First-principles data

formula  symmetry  system  theory  remark  result
Ni2CoPtSi4  Pm, monoclinic  +0.8% strain applied along the [010] axis  PET-OMAD-S (machine-learned potential)  -  E_strain 0.181 meV atom⁻¹; uniaxial stress σ (positive in tension) 0.604 GPa
InTaScC  P6_3mc, hexagonal  (0001)-plane biaxial strain: +1.6%, cell clamped out of plane  PET-OMAD-S (machine-learned potential)  -  E_strain 7.424 meV atom⁻¹; average in-plane stress (tensile positive) 4.421 GPa
Ti2Hf2CN3  Cm, monoclinic  under biaxial strain of +0.8% in the (001) plane  PET-MAD-S 1.6 (machine-learned potential)  -  E_strain 2.281 meV atom⁻¹; average in-plane stress (tensile positive) 4.071 GPa
InAlSb2  P3m1  +1.5% uniaxial strain along [11-20]  r2SCAN  -  E_strain 1.595 meV atom⁻¹; uniaxial stress σ (positive in tension) 1.052 GPa
Cu2LiP2  I4/mmm, tetragonal  +2.4% [001] uniaxial strain, lateral dimensions fixed  PET-OMat-S (machine-learned potential)  -  E_strain 5.157 meV atom⁻¹; uniaxial stress σ (positive in tension) 4.676 GPa
BaSrTi2O6  Fm-3m  +1.5% biaxial strain in the (001) plane  WC  -  E_strain 6.105 meV atom⁻¹; average in-plane stress (tensile positive) 5.163 GPa
Ni7PtSi8  Cm, monoclinic  +3% [010] uniaxial strain, lateral dimensions fixed  PBE  doubtful  E_strain 7.492 meV atom⁻¹
TiCrN2  P4/mmm, tetragonal  +3.6% strain applied along the [001] axis  MACE-MPA-0 (machine-learned potential)  -  E_strain 11.12 meV atom⁻¹; uniaxial stress σ (positive in tension) 10.38 GPa